Calculated properties

Within r2SCAN+SOC, a Hf2WTiC4(11-20) slab [R3m] (4.7-Å-thick slab) is found to have a work function Φ of 3.90 eV.

A film, in (110) orientation, of CrMnAl2 (about 10 Å thick, with indium in place of the outermost aluminum) was studied in DFT (PBEsol), where its work function Φ equals 3.94 eV.

Within optPBE-vdW, a film, in (10-10) orientation, of Nb6CN2 (around 9 Å in thickness, indices relative to the ordered structure's axes, outermost Nb exchanged for Ta) is found to have a work function Φ of 4.11 eV.

Within DFT (r2SCAN), a RuPt3(110) slab [P4/mmm] (5.8-Å-thick slab) is found to have a work function Φ of 5.50 eV.

The (100) surface of Sr4Bi2O [I4mm] (7.5 Å film) was studied in DFT (r2SCAN), where its work function Φ equals 3.11 eV.

Within BEEF-vdW, a CuInGa3(010) slab [P21/m] (5.8-Å-thick slab) is found to have a work function Φ of 4.53 eV.

a Ca4Al2N(110) slab [I41/amd] (5.1-Å-thick slab) was studied in DFT (r2SCAN), where its work function Φ equals 2.43 eV.

A film, in (010) orientation, of Ni2SnSb (around 10 Å in thickness, indices relative to the ordered structure's axes, outermost Sn exchanged for In) was studied in hybrid DFT (HSE06), where its work function Φ equals 4.29 eV.